DFT results

## amorphous HfO2 with 6.7 OH per 100 Å² of surface, reaction OH* + tBuCOOH → O2CtBu* + H2O (tBuCOOH = pivalic acid), surface cell area 1.19 nm², p = 10 Pa
transition-state theory on rev-vdW-DF2//r2SCAN+rVV10 results
remark: this method missed its lab check on sticking probabilities; an upper limit; no saddle was found; one patch of a glass that a learned potential made; with estimated vibrations
log10 of the reactive uptake coefficient at 250 °C: 0.0

## amorphous SiO2 with 4.1 OH per nm², reaction O-H* + MoO2Cl2 → O-MoO2Cl* + HCl at a full inhibitor layer of butyl(dimethylamino)dimethylsilane (bound by SiMe2(nBu)(NMe2) + H* → SiC6H15* + C2H7N; 2.1 per nm²), less one molecule per cell,, 1.45 nm² cell, gas at 10 Pa
transition-state theory on ωB97M-V//r2SCAN+rVV10 results
remark: not checked against measurements; one patch of a glass that a learned potential made; the slab has a lower form; with estimated vibrations
log10 of net reaction events per site per second at 250 °C, disregarding competing reactions: -1.9
log10 of net reaction events per site per second at 400 °C, disregarding competing reactions: -1.7
log10 of net reaction events per site per second at 550 °C, disregarding competing reactions: -1.5

## alpha-aluminium oxide, calcium substituting for aluminum (Ca_Al), charge state -1
r2SCAN results
remark: such values missed their lab check
mean initial-state O 1s binding energy shift of 3 atoms at 2.1 Å from the defect centre, relative to the pristine crystal: -1.19 eV
mean initial-state O 1s binding energy shift of 3 atoms at 2.3 Å from the defect centre, relative to the pristine crystal: -1.00 eV
mean initial-state O 1s binding energy shift of 2 atoms at 3.2 Å from the defect centre, relative to the pristine crystal: -0.32 eV
mean initial-state O 1s binding energy shift of 2 atoms at 4.2 Å from the defect centre, relative to the pristine crystal: -0.63 eV

## dissociation of adsorbed SiF2 into SiF* and F* on Si-terminated NbSi2(10-12)
r2SCAN+rVV10//rev-vdW-DF2 results
remark: the same calculation in rev-vdW-DF2 missed its lab check
transition-state energy relative to the adsorbed reactant: 0.50 eV
TS energy vs. gas-phase reactant: -1.64 eV

## Ge–Si bond breaking mediated by two HF in the SiGe model compound GeH2(SiH3)-SiH3 in water, 1 M pre-complexed etchant, +3 explicit H2O, direct reaction, no adduct formed
ωB97M-V/SMD//B3LYP-D4 results
remark: this method missed its lab check; the change with temperature is unreliable; ωB97M-V's barriers for Ge and SiGe are far above those from measured etch rates
largest free energy barrier at 80 °C measured from the reactants or any preceding minimum: 187.7 kJ mol⁻¹
log10 of the Eyring rate constant per bond (s⁻¹) at 80 °C and 1 M preassociated etchant: -14.9

## polar orthorhombic (Pca21) ZrO2 with Bi on 18.8% of the cation sites and compensating vacancies on 4.69% of the O sites, stress-free, one quasi-random Zr26Bi6O61 cell
HSE06 on r2SCAN+rVV10 geometries results
remark: not checked against measurements; a more distorted form of the stress-free polar phase is lower
calculated E_gap (counting any defect levels): 3.6 eV

## gas-phase reaction Al(NMe2)2 → Al(NMe2) + NMe2
a collision-limit estimate on CCSD(T)//PBE0-D3(BJ) results
remark: not checked against measurements
log10 of an upper bound on the high-pressure rate constant in s⁻¹ at 200 °C: -2.9
log10 of an upper bound on the high-pressure rate constant in s⁻¹ at 300 °C: 0.9
log10 of an upper bound on the high-pressure rate constant in s⁻¹ at 400 °C: 3.5

## amorphous InGaZnO4 of low density (5.53 g/cm³), O atom (bonded to 2 In and 1 Ga at 1.86 to 2.10 Å) (the lower in coupling of 2 such), defect-free, quenched sample 7
r2SCAN with semicore states results
remark: such values missed their lab check; a learned potential made the glass
¹⁷O QCC (C_Q): 4.70 MHz

## SiC (silicon carbide) (space group No. 216), C primary knock-on atom (PKA), PKA bonded to 4 Si, 184-atom supercell, T = 0 K, recoil about 3° off [-1-1-1] and 3° from the direction to a bonded neighbor, impact parameter 0.1 Å with the Si atom 1.9 Å ahead, single trajectory at a PKA energy of 46.9 eV
r2SCAN molecular dynamics results
PKA displacement at t = 24.18 fs: 1.43 Å
PKA displacement at t = 36.8 fs: 2.03 Å
PKA displacement at t = 54.84 fs: 1.84 Å
PKA displacement at t = 81.18 fs: 1.78 Å
PKA displacement at t = 120.77 fs: 0.44 Å
PKA displacement at t = 182.19 fs: 0.22 Å

## diamond cubic silicon (space group No. 227), nitrogen–tin complex (N_Si–Sn_Si), charge +1, atom: Sn with 1 N at 2.41 Å and 3 Si at 2.57 Å, part of the defect
PBEsol ΔSCF on r2SCAN geometries results
remark: such values missed their lab check, which had only other elements; one k-point can split like atoms by about 0.3 eV; less sure, as charge may have moved towards the hole
Sn 3d core-level binding energy shift relative to substitutional Sn on the Si site in charge state 0: 0.96 eV

## a-Ga-Zn-O (cation ratio Ga:Zn = 2:1), O vacancy (charge +1; the missing O was bonded to 2 Ga and 1 Zn; nearest metals Ga at 1.6 Å, Zn at 2.0 Å, Ga at 2.5 Å, Zn at 2.9 Å and Ga at 3.1 Å)
HSE06 results
remark: not checked against measurements; a learned potential made the glass
E(q) − [E(q+1) + E(q−1)]/2 (positive means charge state q is never stable): 0.36 eV

## Al (aluminum) (space group No. 225), pair of substitutional manganese (replacing aluminum) and interstitial nitrogen atoms, 108-site supercell, pair separation 3.43 Å, 2 common host neighbors, N coordinated by 4 Al
PBEsol on rescaled r2SCAN geometries results
remark: not checked against measurements; takes r2SCAN's k-mesh correction, which is too large for this functional; may not be converged with the k-mesh
binding energy (positive for attraction): -0.077 eV

## non-crystalline In–Ga–Zn oxide with [In]:[Ga]:[Zn] = 1:3:6, O atom (bonded to 4 Zn; 3.02 Å from the defect) at interstitial H (charge -1; as a hydroxyl; nearest metals Zn at 2.5 Å, Zn at 2.6 Å, In at 2.7 Å, Ga at 3.0 Å and Zn at 3.0 Å)
LAK on r2SCAN geometries results
remark: such values missed their lab check; a learned potential made the glass; it may ionize in a larger cell; metals trap two of the electrons, and in HSE06 such forms are almost never as stable as charge +1; includes a lasting rearrangement of the glass
¹⁷O QCC (C_Q): -2.94 MHz

## gaseous SnOI, name: iodooxotin
ωB97M-V without VV10//ωB97X-D3(BJ) results
remark: not checked against measurements
mean static electronic polarizability ⟨α⟩: 12.3 Å3

## HCl* + O* → OH* + Cl* on an Si-terminated Mo5Si3(110) slab
r2SCAN+rVV10//rev-vdW-DF2 results
remark: the same calculation in rev-vdW-DF2 missed its lab check
transition-state energy relative to the separately adsorbed reactants: 0.11 eV

## O–O-preserving pathway for Ge–N cleavage by H2O2(aq) in a Ge(OH)3-NHGe(OH)3 cluster representing the oxidized surface of germanium nitride, plus 3 explicit H2O, etchant conc. 1 M, proceeding associatively
LC-ωPBE-D3(BJ)/SMD//B3LYP-D4 results
remark: this method missed its lab check; in ωB97M-V/SMD it lies below a neighboring minimum, so is no barrier from that side
G(TS1) − G(separated reactants) for Ge–O bond formation with H transfer at 25 °C: 50.3 kJ mol⁻¹

## Rh(PF3) on PF3/Rh(111) at a precoverage of 3.0 PF3/nm², in-plane cell area 1.01 nm²
RPBE//rev-vdW-DF2 results
remark: the same calculation in rev-vdW-DF2 missed its lab check on clean surfaces
formation energy relative to Rh(s), HF(g), PH3(g) and H2(g): -0.68 eV

## the reaction CH2CC* → CHCC* + H* on Mo(111)
rev-vdW-DF2 results
remark: this method missed its lab check
transition-state energy relative to the adsorbed reactant: 0.70 eV

## W (tungsten) (space group No. 229), substitutional In solute on the W site at a coherent (112) twin boundary
PBEsol on r2SCAN geometries results
remark: not checked against measurements
ΔE_seg (site adjacent to the fault plane, nearest position, negative = segregation favored): -0.146 eV
minimum segregation energy among sites near the fault, negative if attractive: -0.330 eV

## ScPtSi (space group No. 62), r2SCAN-relaxed structure, b < a < c
PBEsol + Boltzmann transport with a constant mean free path results
remark: not checked against measurements
orbital contribution to the transverse MR ratio (3-axis avg., B·λ = 100 T·nm): 2.1 %
orbital contribution to the transverse MR ratio (3-axis avg., B·λ = 1000 T·nm): 44 %
orbital Δρ/ρ (B ∥ I, three-axis average, Bℓ = 100 T nm): 1.3 %
orbital Δρ/ρ (B ∥ I, three-axis average, Bℓ = 1000 T nm): 23 %

## C2H5 adsorbed on the Ru(10-15) surface
rev-vdW-DF2 results
smallest bond length between C of the adsorbate and Ru of the surface: 2.16 Å
smallest bond length between H of the adsorbate and Ru of the surface: 1.89 Å
longest intra-adsorbate C-H bond length: 1.19 Å
intra-adsorbate C–C bond length: 1.50 Å

## beta-Si3N4 (space group P63/m), As migration by the interstitial mechanism, path: the lowest for long-range travel along one line, charge -1
HSE06 results
remark: not checked against measurements
minimum eigenvalue of ΔPij = Pij(saddle) − ⟨Pij(ground state)⟩, averaged over orientations, P being the elastic dipole tensor (positive for expansion): -12.4 eV
intermediate principal value of the saddle-point elastic dipole tensor relative to the orientation-averaged ground state (positive = expansive): 0.9 eV
ΔP_max, largest principal elastic dipole of the transition state after subtracting the orientation-averaged ground-state dipole (positive for dilatation of the crystal): 3.9 eV

## gas-phase dissociation WCl5(NHMe) → WCl4(NHMe) + Cl
B2GP-PLYP-D3(BJ)//ωB97X-D3(BJ) results
remark: not checked against measurements
bond dissociation energy at 0 K: 2.24 eV

## interstitial oxygen in amorphous Ga2O3, charge -1, with O bonded to Ga at 1.97 Å, Ga at 1.98 Å, Ga at 2.03 Å, Ga at 2.15 Å
r2SCAN results
remark: a learned potential made the glass
Bader charge q_Bader of that O: -1.35 e

## the gas-phase reaction TaF4Cl → TaF4 + Cl
a collision-limit estimate on ωB97M-V//PBE0-D3(BJ) results
remark: not checked against measurements
log10 of an upper bound on the high-pressure rate constant in s⁻¹ at 200 °C: -28.3
log10 of an upper bound on the high-pressure rate constant in s⁻¹ at 300 °C: -20.4
log10 of an upper bound on the high-pressure rate constant in s⁻¹ at 400 °C: -14.8

## CCHCHCCHO* dissociation into CHCHCCHO* and C* on Ir(111)
r2SCAN+rVV10//rev-vdW-DF2 results
remark: the same calculation in rev-vdW-DF2 missed its lab check
transition-state energy relative to the adsorbed reactant: 1.27 eV

## amorphous In-Zn oxide (In:Zn = 1:5), Zn atom (bonded to 4 O; 3.49 Å from the defect) at an O vacancy holding two H (charge 0; as two H on metals; the missing O was bonded to 3 In; nearest metals In at 2.0 Å, In at 2.3 Å, In at 2.8 Å, Zn at 3.5 Å and Zn at 3.6 Å)
HSE06 on r2SCAN geometries results
remark: such values missed their lab check; a learned potential made the glass
⁶⁷Zn NQCC (C_Q): -17.5 MHz

## substitutional Ta on the Mo site next to S vacancy in freestanding 2H-MoS2 monolayer
HSE06 results
remark: not checked against measurements
complex binding energy (energy released on pairing) for neutral defects: 0.23 eV

## isolated neutral As–Kr atom pair, lowest-lying state found, taken as positive with the positive pole at Kr
scalar-relativistic r2SCAN results
dipole moment μ at an interatomic distance of 3.5 Å: 0.24 D
dipole moment μ at an interatomic distance of 3.75 Å: 0.13 D

## SiFCH3* → SiCH3* + F* on the Si-terminated (10-11) surface of hexagonal MoSi2
RPBE//rev-vdW-DF2 results
remark: not checked against measurements
ΔrE for separately adsorbed species: -0.15 eV

## hexagonal germanium oxide, vacancy–hydrogen complex (v_O–H_i), charge 0, spin 1/2, about C1 symmetry, nucleus: O with 2 Ge at 1.73 to 1.79 Å, 1.79 Å from the atom with the most spin
HSE06 results
remark: this charge is never the stable one
isotropic ¹⁷O hyperfine constant A_iso: -111 MHz
¹⁷O axial hyperfine parameter b with A∥ = a + 2b: -12.6 MHz
eQV_zz/h at the ¹⁷O nucleus: -7.28 MHz
asymmetry of the EFG tensor: 0.54
spin-up minus spin-down electron count in the atom's Voronoi cell: 0.085 electrons
s-orbital spin population in the atom's PAW sphere: 0.012 electrons

## Gd in place of Zr at the 180° domain wall on (010) in polar orthorhombic (Pca21) ZrO2, with the tetragonal pattern kept and the polar layers in register, charge -1, defect at (0, 0, 0) of the non-polar parent's cell, one defect per 54 Å² of wall
r2SCAN on r2SCAN+rVV10 geometries results
remark: not checked against measurements; uncorrected for its images' field, which can attract the wall
energy difference between the two domains (absolute value): 0.001 eV